the hafnium titanium sulfide HfTiS₄ [P3̄m1, trigonal] (ε_biax = +1.2% in the (0001) plane) was studied in HSE06+D3(BJ), where its calculated smallest direct gap equals 1.232 eV. When SrTa2O6 (orthorhombic, Pnma) is measured, the band gap is 4.4 eV. Within evGW0@PBEsol, strontium metatantalate (SrTa₂O₆) [P4/mmm, tetragonal] is found to have a calculated smallest direct gap of 4.474 eV. Cs₂Na₂Mg₄As₃P [I4mm, tetragonal] (at a pressure of 4 GPa) was studied in HSE, where its calculated smallest direct gap equals 1.817 eV. CsTaAs2 [I-42d] was studied in DFT-LDA, where its calculated smallest direct gap equals 0.308 eV. Within HSE, the potassium palladium oxide K₂PdO₂ [Cmc2₁, orthorhombic] is found to have a calculated smallest direct gap of 3.422 eV and a hole mass (harmonic mean over directions) of 2.399 m_e. the strontium zinc fluoride SrZn₂F₆ [P3̄1m, trigonal] (+2% uniaxial deformation along [11̄00]) was studied in HSE, where its calculated smallest direct gap equals 7.312 eV. Within HSE, the potassium rhodium selenide KRhSe₂ [P3̄m1, trigonal] is found to have a calculated smallest direct gap of 2.122 eV. LiScSTe [Cc, monoclinic] was studied in HSE, where its calculated smallest direct gap equals 2.841 eV.